{"formula": "Cr1 O6 Te1 Y1", "sg": "P-31c", "xc": "r2SCAN+U", "calculated E_g (direct) [eV]": 3.35, "calculated band gap with SOC [eV]": 3.24}
{"formula": "P1 S2 Sc1 Se2", "sg": "P-1", "xc": "r2SCAN+rVV10", "calculated E_g (direct) [eV]": 1.69}
{"formula": "Br6 Sn1 V2", "sg": "C2/m", "xc": "r2SCAN+U+rVV10", "calculated E_g (direct) [eV]": 2.54, "calculated band gap with SOC [eV]": 2.39}
{"formula": "Ba1 S3 Te1", "sg": "Pnma", "xc": "r2SCAN+rVV10", "calculated E_g (direct) [eV]": 2.35, "calculated band gap with SOC [eV]": 2.09}
{"formula": "As2 Ba1", "sg": "Pc", "xc": "r2SCAN+rVV10", "calculated E_g (direct) [eV]": 0.56}
{"formula": "BaAgP0.733Sb0.267", "sg": "P6_3/mmc", "case": "configurationally random alloy", "xc": "HSE06", "calculated E_g (direct) [eV]": 1.14, "calculated bandgap bowing coefficient b [eV]": -0.21}
{"formula": "ferroelectric LiNbO3", "sg": "R3c", "xc": "r²SCAN", "calculated E_g (direct) [eV]": 4.08, "observed": "smallest direct gap = 4.3 eV (single crystal, 298 K, direct transition)"}
{"formula": "Al1 Gd3 O6", "sg": "Cmc2_1", "xc": "r²SCAN", "calculated E_g (direct) [eV]": 4.64}